Simulation summary

r²SCAN with semicore states predicts that a Ga atom (bonded to 4 O at 1.83 to 1.93 Å) in amorphous InGaZnO4 of low density (5.53 g/cm³) (defect-free, quenched sample 4) (remark: such values missed their lab check; a learned potential made the glass) has a C_Q (e²qQ/h) of ⁷¹Ga of 22.2 MHz.
DFT-r2SCAN predicts that a Ga atom (bonded to 4 O at 1.85 to 1.87 Å) in glassy Ga$_{2}$O$_{3}$ (melt-quench model no. 1, without defects) (remark: such values missed their lab check; a learned potential made the glass; the sign means little, as η is near 1) has a C_Q (e²qQ/h) of ⁷¹Ga of 19.8 MHz and an electric field gradient asymmetry parameter of 0.92.
LAK on r²SCAN geometries predicts that a Ga atom (bonded to 4 O; to 5 O without the defect; 2.13 Å from the defect) at an O vacancy holding one H (charge +1; as H on metal; the missing O was bonded to 1 In, 2 Ga and 1 Zn; nearest metals Ga at 1.8 Å, Ga at 2.1 Å, In at 2.2 Å, Zn at 2.4 Å and Zn at 3.6 Å) in amorphous In-Ga-Zn-O (In:Ga:Zn = 1:2:1) (remark: such values missed their lab check; a learned potential made the glass) has a C_Q (e²qQ/h) of ⁷¹Ga of 22.2 MHz.
HSE06 on r²SCAN geometries predicts that a Ga atom (bonded to 4 O at 1.83 to 1.90 Å) (the higher in coupling of 2 such) in amorphous In-Ga-Zn-O (In:Ga:Zn = 3:1:2) (melt-quench model no. 7, without defects) (remark: such values missed their lab check; a learned potential made the glass) has a C_Q (e²qQ/h) of ⁷¹Ga of 19.4 MHz.